First-principles data

| formula | system | theory | remark | result |
|---|---|---|---|---|
| Rb + Y system (two neutral atoms in free space) | b = 0 trajectory on the lowest electronic state found, as a function of relative translational energy | scalar-relativistic r²SCAN | not checked against measurements | r_min(E = 1000 eV) 0.636 Å; r_min(E = 3000 eV) 0.4551 Å |
| free-standing (-111) slab of monoclinic (P21/c) HfO2 with 5 cation layers | adsorbate density 3 H2O/44 Å² on each face | LDA on r²SCAN+rVV10 geometries | the same calculation in r2SCAN+rVV10 missed its lab check | surface energy γ (mean of both faces, relative to the crystal and free H2O at 0 K) -0.4 J m-2; reaction energy per H2O taken up by the bare film (negative if exothermic) -1.630 eV |
| clean Ru(0001) | surface Ru atom (bonded to 9 Ru, and to N of the adsorbate; 0.1 Å above the adsorbate-free surface's top heavy atom; one of 2 alike) beside intact adsorbed NH2, coverage 0.99 × 10¹⁴ cm⁻² | RPBE ΔSCF on r²SCAN+rVV10 geometries | - | Ru 3d5/2 core-level binding energy relative to E_F (calibrated against one experimental peak) 279.83 eV; Ru 3d5/2 binding energy shift relative to the substrate peak -0.16 eV |
| one Mg atom on free-standing pristine monolayer InSe | - | RPBE on r²SCAN+rVV10 geometries | the same calculation in r2SCAN+rVV10 missed its lab check | binding strength at the deepest site, measured from the isolated atom (positive if bound) 0.18 eV |
| the reaction CCHCHCCCHO* + O* → CCHCHCCCO* + OH* on Ir(211) | - | rev-vdW-DF2 | - | carbon-hydrogen distance in the activated complex (bond being broken) 1.42 Å; H–O distance in the transition state, forming bond 1.20 Å; abs(ν_imag) at the TS, rigid slab 1389 cm-1; net adsorbate charge at the transition state from Bader analysis -1.43 e; ΔE_ZPE‡ for the forward reaction -0.15 eV |
| CH3CNHCH3 adsorbed on Ni/Si-terminated NiSi(111) | - | optB88-vdW//rev-vdW-DF2 | the same calculation in rev-vdW-DF2 missed its lab check | reaction energy to form it from the gases CH4, NH3 and H2 1.61 eV |
| polar orthorhombic (Pca21) HfO2 with Ba on 3.12% of the cation sites and compensating vacancies on 1.56% of the O sites | (111) film at +2% biaxial strain, one quasi-random Hf31BaO63 cell | r²SCAN+rVV10 | not checked against measurements | mean strain-clamped static permittivity, electronic plus ionic 23.5; out-of-plane static relative permittivity of the film, strain-clamped 21.7; ε_∞ (mean) 4.69; κ along the long axis a (static, fixed strain) 20.5; static dielectric tensor component ε_22 at constant strain 24.9; clamped static relative permittivity along the polar axis c 25.1 |
| polar Pca2₁ Hf0.5Zr0.5O2 containing Ba on 6.25% of cation sites together with compensating O-site vacancies on 3.12% of O sites | unstressed, disorder represented by a single Hf15Zr15Ba2O62 quasirandom cell | r²SCAN+rVV10 | not checked against measurements | unit-cell edge length a 5.297 Å; b 5.035 Å; c lattice parameter 5.122 Å |